Formula  System  Functional  Remark  Result
Sn in place of one Ta atom 0.8 Å below the Si-terminated TaSi2(10-12) surface  Sn relaxes off the site  rev-vdW-DF2  -  Sn z-coordinate relative to the top atoms of the clean slab (positive towards vacuum) 0.40 angstrom; displacement Δr of Sn from its nominal lattice site 1.36 angstrom; distance between Sn and the closest Si atom 2.93 angstrom; distance between Sn and the closest Ta atom 3.14 angstrom; Bader charge on Sn 0.34 e; maximal displacement magnitude among host atoms 1.13 angstrom
electron-impact ion-pair formation from gas-phase ZrH3 giving ZrH2⁺ and H⁻  -  r²SCAN-D4//ωB97X-D3(BJ)  not checked against measurements  thermodynamic threshold energy at 0 K 9.44 eV
single H2 molecule on pristine free-standing 2D SiO2 (hexagonal bilayer)  in its well within the opening  r²SCAN+rVV10  -  theoretical occupied–unoccupied gap at the Brillouin-zone centre (84-atom periodic sheet) 6.20 eV
In2O3 (amorphous)  O atom (neighbours In at 2.21 Å (which has 6 O), In at 2.28 Å (6 O), In at 2.30 Å (5 O), In at 2.32 Å (4 O); 2.46 Å from the defect) at an O vacancy holding one H (charge 0; as H on metal; the missing O was bonded to 3 In; nearest metals In at 1.6 Å, In at 2.1 Å, In at 2.4 Å, In at 3.1 Å and In at 3.8 Å)  r²SCAN  a learned potential made the glass; this form is never the stable one in HSE06  s-orbital spin population in the atom's PAW sphere 0.005 electrons; p component of the local spin magnetization in the PAW sphere 0.055 electrons
hydroxylated wurtzite ZnO(0001), with 5.6 bridging OH per nm²  (dimethylamino)trimethylsilane adsorbed, 1.08 nm² cell  optB88-vdW//r²SCAN+rVV10  not checked against measurements; includes a rearrangement of the surface; the polar slab has an unscreened field  E_ads of the molecule (negative = bound) -0.89 eV
Ru(0001) with 6.0×10¹⁴ cm⁻² Cl adsorbed on the terrace  etch step *RuOCl2 + *Cl → RuOCl3(g) (the Ru is an adatom, and takes Cl from the terrace), periodic surface cell, 1.01 nm² in area  r²SCAN+rVV10  not checked against measurements; the open-shell product is less sure  ΔE_r for forming the separated products 4.49 eV; E_des of the gaseous product 4.33 eV; ΔE_des of the volatile product from its most stable adsorbed configuration located 4.86 eV
gaseous OsO  name: osmium monoxide  CCSD(T)//ωB97X-D3(BJ)  not checked against measurements  vertical detachment energy of the anion 2.18 eV
In-Ga-Zn oxide (amorphous, 10:1:1 metal atomic ratio)  In atom (with a share of the trapped electrons; neighbours O at 2.07, 2.17 and 2.32 Å; nearest metal Zn at 2.65 Å; 2.45 Å from the defect) at interstitial H (charge -1; as a hydroxyl; nearest metals In at 2.4 Å, In at 2.5 Å, In at 2.6 Å, In at 2.9 Å and In at 3.1 Å)  HSE06 ΔSCF on r²SCAN geometries  not checked against measurements; a learned potential made the glass; it may ionize in a larger cell; metals trap two of the electrons, and in HSE06 such forms are almost never as stable as charge +1; without the cell's charged background, about 0.2 eV higher per unit of positive charge  In 3d binding energy relative to the average for indium in the defect-free film -0.58 eV
sapphire (aluminum oxide)  Nb-on-Al substitution (NbAl), energetically preferred configuration in each charge state  HSE06  the supercell may bias an open shell's anisotropy; not checked against measurements  ΔE^f (q = +1, E_F = E_v, hydrostatic, ΔV/V_0 = -1.5%) 227 meV; ΔE^f (q = +1, E_F = E_v, hydrostatic, ΔV/V_0 = +1.5%) -218 meV; strain-induced shift in formation energy under -2% in-plane biaxial strain on (001), q = +1, E_F = E_VBM 558 meV; strain-induced shift in formation energy under +2% in-plane biaxial strain on (001), q = +1, E_F = E_VBM -322 meV; strain-induced shift in formation energy for the lowest-energy defect orientation, uniaxial stress along [100], -1% strain, q = +1, E_F = E_VBM 79 meV; strain-induced shift in formation energy for the lowest-energy defect orientation, uniaxial stress along [100], +1% strain, q = +1, E_F = E_VBM -73 meV
amorphous HfO2 with 6.7 OH per nm²  reaction C2F3O2* + H* → CF3COOH at a full inhibitor layer of CF3COOH (bound by CF3COOH + OH* → C2O2F3* + H2O; 4.2 per nm²), 1.19 nm² cell  transition-state theory on HSE06-D3(BJ)//r²SCAN+rVV10  r2SCAN+rVV10 missed its lab check on layers' densities and losses; an upper limit; one patch of a glass that a learned potential made; the loss may only thin the layer  log₁₀ of the net reaction rate per surface site (s⁻¹) at 150 °C, side reactions ignored -6.3; log₁₀ of the net reaction rate per surface site (s⁻¹) at 250 °C, side reactions ignored -2.6; log₁₀ of the net reaction rate per surface site (s⁻¹) at 350 °C, side reactions ignored -0.2; log₁₀ of the net reaction rate per surface site (s⁻¹) at 450 °C, side reactions ignored 1.6
AlEt3 adsorbed on amorphous InGaZnO4 with 6.9 OH per nm²  coverage 0.86 per nm², intact  ωB97M-V//r²SCAN+rVV10  not checked against measurements; one small patch, and a learned potential made the glass; counts from the monomer, though the vapour can be largely dimers; the surface is metastable, as it has a lower form; at best metastable, as a reacted form is lower in r2SCAN+rVV10  E_ad (negative values indicate attraction to the surface) -2.05 eV
otherwise H-covered Si(001)-2×1  reaction Ga(C2H5)2* → GaH(C2H5)* + C2H4(g) (β-hydride elimination; the group's β H atom goes to the Ga atom that bore the alkyl) at the two atoms of one dimer (Si-Ga(C2H5)2 and Si-H), 2.36 nm² cell  HSE06-D3(BJ)//r²SCAN+rVV10 with a CCSD(T) cluster correction  not checked against measurements  E(separated products) − E(initial state) 1.39 eV
beta-silicon nitride  C–C defect pair (CSi–CN), charge -3, C1 symmetry, local vibrational mode: the highest of 2 found about its light atoms, mainly a stretch of C-C  r²SCAN  further local modes may be missing  proportion of the vibrational mode's kinetic energy carried by one atom of the defect's carbon pair 0.54; proportion of the vibrational mode's kinetic energy carried by the other atom of the defect's C pair 0.44; vibration angle from the c-axis for one of the two defect C atoms 59 °
4H-silicon carbide  vacancy–P defect pair (VC–PSi), energetically preferred configuration in each charge state  r²SCAN  not checked against measurements  relaxation volume of the defect with charge -1, electron chemical potential at the VBM -2.0 Å3; defect relaxation volume in charge state -1 at E_F = E_CBM -2.4 Å3; strain derivative of the defect formation energy, dE_f/dε, for biaxial tension in the (001) plane, q = -1, E_F at the VBM 138 meV/%; dE_f/dε for uniaxial stress ∥ [100] (ε > 0 in tension, q = -1, E_F = E_VBM, min. over orientations) -76 meV/%; maximum strain derivative of the defect formation energy over orientations, uniaxial tension along [100], charge state -1, Fermi level at the VBM 176 meV/%
clean Cu(111)  reaction HfCp2Cl2 → Hf(C5H5)Cl2* + C5H5* (HfCp2Cl2 = dichlorobis(cyclopentadienyl)hafnium), at a gas pressure of 10 Pa, in a 0.88 nm² simulation cell  transition-state theory on rev-vdW-DF2//r²SCAN+rVV10  this method missed its lab check on sticking probabilities; a higher saddle may lie on the way; crowded by its periodic images; the product can fall back, so it assumes a further step that takes 1 s; the saddle covers only part of the step  log₁₀ of the net reaction rate per surface site (s⁻¹) at 150 °C, side reactions ignored -6.1; log₁₀ of the net reaction rate per surface site (s⁻¹) at 250 °C, side reactions ignored -7.4; log₁₀ of the net reaction rate per surface site (s⁻¹) at 350 °C, side reactions ignored -8.3; log₁₀ of the net reaction rate per surface site (s⁻¹) at 450 °C, side reactions ignored -8.9
amorphous oxide of In and Ga in the atomic ratio 3:1  O atom (neighbours Ga at 1.85 Å (which has 4 O), In at 2.11 Å (6 O), In at 2.20 Å (6 O)), sample 3, generated by quenching, no defect introduced, smeared by 1 eV, energy axis anchored to the peak position measured for ZnO  r²SCAN with a full core hole  such values missed their lab check; a learned potential made the glass  O K-edge XANES onset energy at σ = 0.25 Mb 531.66 eV; normalized first moment of the O K-edge XAS spectrum over 528–548 eV 538.31 eV; oxygen K-edge absorption peak energy (1st of 3 peaks) 533.5 eV; energy of the 2nd of 3 peaks in the O K-edge XANES 535.6 eV; O K-edge XANES peak position (peak 3 of 3) 539.4 eV
the reaction Mo((CH3)3CN)2(N(CH3)2)2* → Mo(CH3C(CH2)(CH3)N)((CH3)3CN)(N(CH3)2)2* + H* on Mo(111)  -  harmonic transition-state theory on RPBE//rev-vdW-DF2  -  log10(k_f/s⁻¹) at 200 °C 8.0; log10(k_f/s⁻¹) at 300 °C 8.9; log10(k_f/s⁻¹) at 400 °C 9.5; log₁₀(k_−1/s⁻¹), reverse step, per site with θ = 1 for each reacting adsorbate, T = 300 °C 5.1; log10 of the reactive sticking probability at 300 °C -12.1
bond-cleaving attack of F⁻ in water on the Sn–N bond of Sn(OH)3-NHSn(OH)3 (a model cluster for an oxidized Sn nitride surface)  3 additional explicit water molecules, 1 M etchant, pathway in which the metal first binds the incoming group  PBE0-D3(BJ)/SMD//B3LYP-D4  this method missed its lab check; the change with temperature is unreliable; the metal has fewer neighbors than in many solids, so may react far more easily than its film; the metal may hold too few waters; ωB97M-V's barriers on metals are below measured ones; forms with a further bridge, which can be much lower, were left out  decadic logarithm of the Eyring–Polanyi rate per bond in s⁻¹ at 80 °C with etchant at 1 mol dm⁻³ 3.0
Al2O3-covered Al0.25Ga0.75N(0001)  O atom (bonded to 3 Al at 1.83 to 1.90 Å; 2.5 Å from the defect's centre; 1.3 Å into the amorphous Al2O3 from the interface at the N face (000-1) of Al0.25Ga0.75N) at an O vacancy (charge 0; 3.2 Å into the amorphous Al2O3 from the interface at the N face (000-1) of Al0.25Ga0.75N) in a stack  PBEsol ΔSCF on HSE06 geometries  atoms' shifts narrowly missed their lab check; one small model of the interface; the glass has partly ordered  XPS binding-energy shift of O 1s from the same atom's defect-free value -0.04 eV; O 1s binding-energy shift excluding final-state screening, vs. the same atom with no defect 0.16 eV; screening part of the defect-induced O 1s core-level shift (same atom, with vs. without the defect) -0.20 eV
gas-phase ligand exchange between ZnCl2 and AlI3 to form ZnClI and AlClI2  -  ωB97M-V//ωB97X-D3(BJ)  not checked against measurements  heat of reaction ΔH at 298 K -34.8 kJ mol⁻¹; reaction Gibbs free energy (T = 100 °C, p = 1 bar) -41.1 kJ mol⁻¹; reaction Gibbs free energy (T = 200 °C, p = 1 bar) -42.8 kJ mol⁻¹; reaction Gibbs free energy (T = 300 °C, p = 1 bar) -44.6 kJ mol⁻¹; reaction Gibbs free energy (T = 400 °C, p = 1 bar) -46.4 kJ mol⁻¹
the gas-phase dissociation AlCl2(dmae)⁺ → AlCl(dmae) + Cl⁺  dmae: 2-dimethylaminoethoxo  ωB97M-V//ωB97X-D3(BJ)  not checked against measurements  dissociation energy D_0 9.21 eV
dangling bond on a Ge atom back-bonded to two Ge and one Si, near the interface between SiO2 and unstrained Si0.25Ge0.75(001)  0.5 Å into the Si0.25Ge0.75 from interface 2, total charge 0, reaction: Ge• + H2 → Ge-H + H  HSE06  one path at one site in one model; the released atom ends up bonded, not free; this method missed its lab check  apparent activation energy relative to the separated neutral dangling bond and gas-phase H2 1.06 eV; E_FS relative to neutral DB + H2(g) 0.03 eV; ΔE of reaction, isolated reactants to isolated products 1.26 eV
gas-phase dissociative electron attachment e⁻ + Cu(hfac) → Cu + hfac⁻  hfac: hexafluoroacetylacetonato  r²SCAN-D4//ωB97X-D3(BJ)  not checked against measurements  thermodynamic threshold energy at 0 K -0.20 eV
Si(001)-(2×1), bare except at the reaction site  reaction SiH2* → SiH* + H* (decomposition of an adsorbed fragment; the group's H moves to a surface Si atom that is two bonds from its site) bridging the two atoms of one dimer (Ge and Ge), slab model with a 2.36 nm² lateral cell  HSE06-D3(BJ)//r²SCAN+rVV10  r2SCAN+rVV10 missed its lab check on barriers; the path was followed in a higher electronic state  activation energy E_a 1.10 eV; energy barrier of the reverse step 1.07 eV